413 MAX phase AlTi₄N₃, point defect Fe_Ti (6-fold site), with 12.5% iron
functional: LDA
remark: doubtful: the moment doesn't fit the electron count, so bands are partly filled on this k-mesh
net spin moment of the cell: 3.6 μB
largest spin moment on one atom: 3.096 μB

orthorhombic SnCo₂Zr₂ (#65)
functional: PBEsol
volume: 17 Å³ per atom

hexagonal RuTaGe(112̄0) surface (#187), 10.6-Å-thick slab
functional: WC
work function: 4.6 eV

tetragonal SnNa₄Se₄(001) surface (#114), 3.6-Å-thick slab
functional: PBEsol
surface energy: 0.3 J/m²